Simulation summary

crystal; symmetry; theory; remark; formation energy [eV per atom]
Hg2SiSe2S2; P1; WC; doubtful: it includes the strain energy of another functional's geometry; -0.4